Computed values

## an isolated pair of neutral Mo and Sb atoms, lowest electronic state found, relative to the separate atoms
scalar-relativistic LDA results
remark: not checked against measurements
interaction energy at a separation of 0.8 Å: 600.9 eV
interaction energy at a separation of 0.9 Å: 373.8 eV
interaction energy at a separation of 1 Å: 242.1 eV
interaction energy at a separation of 1.1 Å: 159.8 eV
interaction energy at a separation of 1.2 Å: 106.0 eV
interaction energy at a separation of 1.3 Å: 70.33 eV

## Cl substituting for Se in free-standing monolayer 1T-HfSe2
HSE06 results
remark: such sites, shapes and spins missed their lab check
total spin magnetization for charge state +1: 0.0 Bohr magnetons
d(Cl–Hf) to the nearest neighbour at q = +1: 2.73 angstrom
Cl Bader charge, charge state +1: -0.75 e

## Y-doped polar orthorhombic ZrO2 (Pca2₁) with Y on 6.25% of cation sites and charge-compensating vacancies on 1.56% of O sites, +1% biaxially strained (111) film, disorder represented by a single Zr30Y2O63 SQS, concerted polarization flip along the tetragonal pathway
PBEsol results
remark: not checked against measurements
ΔEsw (switching barrier): 27.7 meV per formula unit
E_reversed − E_initial (dopants fixed in place): 11.7 meV per formula unit
half the switched polarization along c: 46.5 μC/cm²

## surface decomposition of SiH2OH* to SiHOH* + H* on the Si termination of tetragonal-phase WSi2(112)
harmonic transition-state theory on RPBE//rev-vdW-DF2 results
log10 of the rate constant of the forward reaction in s⁻¹ at 200 °C: 8.7
log10 of the rate constant of the forward reaction in s⁻¹ at 300 °C: 9.6
log10 of the rate constant of the forward reaction in s⁻¹ at 400 °C: 10.1
log10 of the reverse rate coefficient in s⁻¹ per surface site at 300 °C, for unit coverages of the reacting species: 5.4

## methylated amorphous SiO2 as a model for SiOCH, with 2.8 Si–CH3 nm⁻² and 1.4 OH nm⁻², HfCl4 adsorbed, 1.45 nm² surface unit cell
r2SCAN+rVV10 results
remark: one patch of a glass that a learned potential made; the slab may have a lower form
adsorption-induced change in cell dipole moment, positive with the positive end outward: -0.83 e Å
zero-point vibrational energy correction to E_ads: 0.01 eV
ΔS_ads (harmonic, 250 °C, 1 bar): -170 J/(mol K)

## pristine Ru(0001), reaction MoO2Cl2 → MoO2Cl* + Cl* at a full inhibitor layer of (dimethylamino)trimethylsilane (bound by SiMe3(NMe2) → SiC5H14N* + ½ H2; 1.9 per nm²), less one molecule per cell,, A = 1.57 nm², P = 10 Pa
transition-state theory on optB88-vdW//r2SCAN+rVV10 results
remark: not checked against measurements; an upper limit; with estimated vibrations
log10 of the reactive sticking coefficient at 400 °C: 0.0

## reaction Al(CH3)(Cp)* → Al(CH3)* + (Cp)* on Al/Ni-terminated NiAl(110)
r2SCAN+rVV10//rev-vdW-DF2 results
remark: the same calculation in rev-vdW-DF2 missed its lab check; the saddle is mainly another motion than the bond's breaking
forward barrier Ea,fwd, referenced to the adsorbed reactant: 0.03 eV

## gas-phase reaction NbEt5 + NH3 → NbEt4(NH2) + C2H6
ωB97M-V//PBE0-D3(BJ) results
remark: not checked against measurements; the barrier from the reactants' complex may be much higher
HTS − ΣH(separated reactants) at 298 K, one step: 53.1 kJ/mol
activation Gibbs energy ΔG‡ at 298 K and 1 bar for a single step, with separated reactants as the zero of energy: 100 kJ/mol
activation Gibbs energy ΔG‡ at 500 K and 1 bar for a single step, with separated reactants as the zero of energy: 132 kJ/mol
activation Gibbs energy ΔG‡ at 700 K and 1 bar for a single step, with separated reactants as the zero of energy: 163 kJ/mol

## gas-phase dissociative ionization e⁻ + SiMe(OEt)3 → Si(OEt)3 + CH3⁺ + 2 e⁻
ωB97M-V//ωB97X-D3(BJ) results
remark: not checked against measurements
0 K thermochemical threshold energy: 13.98 eV

## amorphous InGaZnO4 of low density (5.53 g/cm³), O atom (bonded to 2 In and 1 Zn; 3.32 Å from the defect) at an O vacancy holding one H (charge -1; as H on metal; the missing O was bonded to 4 In; nearest metals In at 1.9 Å, In at 2.0 Å, In at 2.5 Å, In at 2.7 Å and Ga at 3.6 Å)
r2SCAN results
remark: not checked against measurements; a learned potential made the glass; metals trap two of the electrons, and in HSE06 such forms are almost never as stable as charge +1; includes a lasting rearrangement of the glass; without the cell's charged background, about 0.2 eV higher per unit of positive charge; with the core hole its sign may differ
O 1s BE shift (initial state only) vs. mean O BE of the defect-free film: -0.46 eV
initial-state chemical shift of the O 1s XPS binding energy from the same atom's defect-free value: -0.21 eV

## substitutional W on the Al site at the Σ3 (112)[1-10] symmetric tilt grain boundary of CsCl-type RuAl, 1 solute atom per 0.87 nm²
r2SCAN results
remark: not checked against measurements; the host has moments that may be an artifact
E_seg at the most stable segregation site, relative to a substitutional site in bulk RuAl (negative if bound): -0.26 eV

## W (Pm-3n), interstitial O atom, P_O2 = 1 bar, solid solution only, compounds not considered
RPBE on rescaled r2SCAN geometries results
remark: the same calculation in r2SCAN missed its lab check on heats of solution
log10 of the equilibrium concentration of dissolved O in atoms per host atom at 100 °C: -6.8
log10 of the equilibrium concentration of dissolved O in atoms per host atom at 400 °C: -6.0
log10 of the equilibrium concentration of dissolved O in atoms per host atom at 800 °C: -5.6